Computed values

trigonal Mg2ZnN2 (#156) / DFT-r2SCAN / net magnetization 0.00 μ_B/atom
Zr2I3Br (P21/m) / r2SCAN+rVV10 / density 5.82 g/cm^3 / formation energy ΔEcp relative to the most competing phases 21 meV/atom / atomisation energy per atom 4.11 eV/atom
rhombohedral NaMnInS3 (#160), transition: Néel / r2SCAN fit to orders / Curie-Weiss temperature from energy mapping -803 K
trigonal Na3Zr2Sn2N5 (#156) / DFT-HSE06 / theoretical bandgap 1.58 eV
tetragonal Ac2NiO4 (#139) / r2SCAN+U+rVV10 / net magnetization 0.00 μ_B/atom
cubic TaTc (#221) / DFT-r2SCAN / density 14.52 g/cm^3 / formation energy ΔEcp relative to the most competing phases -181 meV/atom / atomisation energy per atom 7.69 eV/atom / total density of states (TDOS) at EF 0.21 per eV per atom
orthorhombic CoAsTe (#31) / DFT-r2SCAN / density 7.85 g/cm^3 / formation energy ΔEcp relative to the most competing phases 15 meV/atom / atomisation energy per atom 3.50 eV/atom / total density of states (TDOS) at EF 0.16 per eV per atom
tetragonal YCo2Ge2 (#139) / DFT-r2SCAN / mean atomic volume 15.8 Å^3/atom
orthorhombic CF2 (#62) / r2SCAN+rVV10 / net magnetization 0.00 μ_B/atom
trigonal BiTeI (#156) / DFT-r2SCAN / density 6.32 g/cm^3 / formation energy ΔEcp relative to the most competing phases -31 meV/atom / atomisation energy per atom 2.36 eV/atom; vs measured: density = 6.91 g/cm³ (experimental density)
triclinic SbB3O6 (#1) / DFT-PBE / net magnetization 0.00 μ_B/atom
tetragonal Si2CS2 (#119) / HSEsol / mean atomic volume 16.8 Å^3/atom
monoclinic CsAuTeO5 (#12) / DFT-r2SCAN / formation energy from the elements -1.05 eV/atom
tetragonal CsTi2AsTe2 (#123), double counting: fixed, kelvin: 600 / PBEsol+DMFT at 600 K with a fixed double counting, paramagnetic / theoretical paramagnetic-phase band gap from dynamical mean-field theory 0.0 eV / ratio of the DMFT effective mass to the band mass 2.9 / DMFT Sommerfeld coefficient per mole of formula units 64.5 mJ/(mol K²) / maximum persistent local magnetic moment along one axis in the paramagnetic state (DMFT) 0.9 Bohr magnetons / highest DMFT-calculated instantaneous local moment along the quantization axis 1.70 Bohr magnetons
SbCH3Cl2 (Pm) / r2SCAN+rVV10 / mean atomic volume 23.6 Å^3/atom
NaHgCl3 (Pnma) / DFT-HSE06 / theoretical bandgap 3.96 eV